Q: What does GGA-PBE give for Al₂PBr in R3̄m?
A: The lattice constant a is 3.785 Å, the lattice constant c is 20.07 Å, the density is 3.298 g/cm³, the mean distance to the nearest neighbour is 2.654 Å, the shortest distance from Al to its first shell of neighbours is 2.540 Å and the longest distance from Al to its first shell of neighbours is 2.540 Å.

Q: What does GGA-PBEsol give for Sc₂GaAlO₆ in P6̄m2 (uniaxial strain ε = +1.6% along [0001])?
A: The lattice constant a is 3.239 Å, the lattice constant c is 11.79 Å, the density is 4.378 g/cm³, the mean distance to the nearest neighbour is 1.947 Å, the shortest distance from Ga to its first shell of neighbours is 1.870 Å and the longest distance from Ga to its first shell of neighbours is 1.992 Å.

Q: What does GGA-PBE give for CuPt2FeO4 in C2/m (+1.5% biaxial strain in the (010) plane)?
A: The lattice constant a is 12.46 Å, the lattice constant b is 2.784 Å, the lattice constant c is 5.320 Å, the density is 10.47 g/cm³, the mean distance to the nearest neighbour is 1.960 Å and the shortest distance from Fe to its first shell of neighbours is 1.916 Å.

When CaS (Fm-3m) is measured, a = 5.7 Å (rock salt) and the density is 2.59 g/cm³ (cubic, 298 K).
Task: estimate the GGA-PBE result for rock-salt CaS in Fm-3m.
Answer: lattice constant a 5.716 Å, density 2.565 g/cm³ and mean distance to the nearest neighbour 2.858 Å

Q: What does LDA give for InGaS₃ in Cm?
A: The lattice constant a is 15.54 Å, the lattice constant b is 3.719 Å, the lattice constant c is 7.221 Å, the density is 4.572 g/cm³, the mean distance to the nearest neighbour is 2.378 Å and the β of the conventional cell is 102.1 °.

Experimentally, GdH3O3 (P63/m) has a = 6.3, c = 3.61 Å (hexagonal) and a density of 5.56 g/cm³.
Q: What does GGA-PBE give for GdH₃O₃ in P6₃/m?
A: The lattice constant a is 6.415 Å, the lattice constant c is 3.621 Å, the density is 5.359 g/cm³, the mean distance to the nearest neighbour is 1.187 Å, the shortest distance from Gd to its first shell of neighbours is 2.465 Å and the longest distance from Gd to its first shell of neighbours is 2.816 Å.

Task: estimate the GGA-PBEsol result for ZnBi₂SnO₆ in R3.
Answer: lattice constant a 5.712 Å, lattice constant c 14.21 Å, density 8.662 g/cm³ and mean distance to the nearest neighbour 2.093 Å

Q: What does GGA-PBEsol give for Hf₂TiVO₈ in P2 (uniaxial strain ε = -2.4% along [010])?
A: The lattice constant a is 5.513 Å, the lattice constant b is 5.332 Å, the lattice constant c is 5.724 Å, the density is 6.549 g/cm³, the mean distance to the nearest neighbour is 1.926 Å and the shortest distance from Hf to its first shell of neighbours is 2.027 Å.

Q: What does GGA-PBE give for Ba₂TiSnO₆ in Pmm2 ((001) biaxial strain, ε = -0.75%)?
A: The lattice constant a is 4.067 Å, the lattice constant b is 8.079 Å, the lattice constant c is 4.208 Å, the density is 6.451 g/cm³, the mean distance to the nearest neighbour is 2.141 Å and the shortest distance from Ti to its first shell of neighbours is 1.816 Å.

Q: What does GGA-PBEsol give for Ge₃Si in Pmn2₁?
A: The lattice constant a is 3.960 Å, the lattice constant b is 6.530 Å, the lattice constant c is 6.848 Å, the density is 4.613 g/cm³, the mean distance to the nearest neighbour is 2.405 Å and the shortest distance from Ge to its first shell of neighbours is 2.398 Å.

Q: What does GGA-PBE give for Zr₃Ti₂NiSb₃ in P6₃/mcm?
A: The lattice constant a is 8.480 Å and the lattice constant c is 5.655 Å.

Experiment gives In2O3 (R-3c) a = 5.487, c = 14.51 Å (α, corundum) and a density of 7.3115 g/cm³ (α, corundum).
Q: What does GGA-PBEsol give for corundum-type indium sesquioxide in R3̄c?
A: The lattice constant a is 5.512 Å, the lattice constant c is 14.54 Å, the density is 7.231 g/cm³ and the mean distance to the nearest neighbour is 2.131 Å.